Simulation summary

Formula  Space group  Case  Theory  Result
LuAl2Si2  P-3m1  -  r²SCAN  lowest ω_opt(Γ) (< 0 if imaginary) 152.6 cm^-1
NbRhPtPd  I-4m2  -  SevenNet-0 (machine-learned potential)  lowest ω_opt(Γ) (< 0 if imaginary) 69.56 cm^-1
CsK2TlCl4  P2/m  biaxial ε∥ = +0.8%, (001) plane  GGA-PBEsol  lowest ω_opt(Γ) (< 0 if imaginary) 31.04 cm^-1; mean clamped-ion dielectric constant 2.831; static refractive index n(0) averaged over directions 1.683
Ga2AlN2As  P3m1  -  r²SCAN  lowest ω_opt(Γ) (< 0 if imaginary) 46.47 cm^-1